V2EuK3O8 in #11 by DFT-r2SCAN => electron effective mass 22.00 electron masses
AlSc3Te6 in #36 by r2SCAN+rVV10 => electron mass (along a) 0.46 m_e, electron mass (along b) 1.2 m_e, electron mass (along c) 1.5 m_e
Pd5Co3 in #65 by DFT-r2SCAN => computed band gap 0.00 eV
Sn3IrLa4 in #25 by DFT-r2SCAN => resistivity times mean free path along worst axis 34.7 ×10⁻¹⁶ Ω m²
Zr2Ti2GaC3 in P63/mmc by DFT-r2SCAN => formation energy -0.90 eV per atom
KPb2C2O6F in #194 by r2SCAN+rVV10 => field gradient Vzz (C) 3.00 ×10²¹ V/m², field gradient's asymmetry (C) 0.00, field gradient Vzz (O) 10.9 ×10²¹ V/m², field gradient's asymmetry (O) 0.67, quadrupole coupling size (O) 6.73 MHz, highest NQR line (O) 1.88 MHz
Cu in Fm-3m by DFT-r2SCAN => interband ε2 (0.5 eV) 0.00, interband ε2 (0.75 eV) 0.00, interband ε2 (1 eV) 0.00, interband ε2 (1.25 eV) 0.00, interband ε2 (1.5 eV) 0.09, interband ε2 (2 eV) 8.2
NpO2H2Cl in #11 by r2SCAN+U => computed least direct gap 2.82 eV, computed band gap with spin-orbit coupling 2.58 eV